| Crystal | Case | Method | Remark | ¹⁷O quadrupole coupling constant (C_Q) [MHz] |
|---|---|---|---|---|
| InGaZnO4 in a low-density amorphous state at 5.24 g/cm³ | O atom (bonded to 1 In and 2 Ga at 1.83 to 2.13 Å), quenched sample no. 2, free of defects | LAK on r²SCAN geometries | such values missed their lab check; a learned potential made the glass | 3.39 |